## double perovskite LiLa<sub>2</sub>NbO<sub>6</sub>
DFT-PBEsol results
mean electron mass: 2.05 electron masses

## C6Cl6 (space group P21/c), -0.5% biaxial strain in the (100) plane
DFT (LDA) results
remark: doubtful
mean electron mass: 4.65 electron masses

## Cu4CdHgCl8 (space group Amm2), on the lattice of Cu4CdHgBr8
DFT-PBEsol results
remark: doubtful: the gap is so narrow that the bands may be inverted
mean electron mass: 0.21 electron masses

## tetragonal Ba<sub>2</sub>ZrS<sub>2</sub>Te<sub>2</sub> (space group I4/mmm, No. 139)
mBEEF results
mean electron mass: 0.33 electron masses

## monoclinic MgSiO<sub>3</sub> (space group P2<sub>1</sub>/c, No. 14), ε<sub>biax</sub> = +2% in the (100) plane
DFT-PBEsol results
mean electron mass: 0.42 electron masses

## rhombohedral Al<sub>6</sub>Si<sub>5</sub> (space group R-3c, No. 167), in the Al<sub>6</sub>Ge<sub>5</sub> lattice
DFT-PBEsol results
mean electron mass: 0.24 electron masses

## orthorhombic IrAsTe (space group Pca2<sub>1</sub>, No. 29), -2.25% uniaxial strain parallel to [010]
TASK results
mean electron mass: 0.81 electron masses

## C6Br2N4S2 (space group P21/c), at 6 GPa
r2SCAN+SOC results
mean electron mass: 1.33 electron masses

## rhombohedral SrZnC<sub>2</sub>O<sub>6</sub> (space group R-3, No. 148)
DFT (LDA) results
mean electron mass: 0.91 electron masses

## orthorhombic SO<sub>2</sub> (space group Aea2, No. 41)
rev-vdW-DF2 results
mean electron mass: 2.51 electron masses

## monoclinic C<sub>18</sub>H<sub>16</sub>S<sub>2</sub> (space group P2<sub>1</sub>/c, No. 14), 3 GPa
optB88-vdW results
mean electron mass: 2.35 electron masses

## Cs6H4ClF (space group C2/m)
r2SCAN+D3(BJ) results
mean electron mass: 0.60 electron masses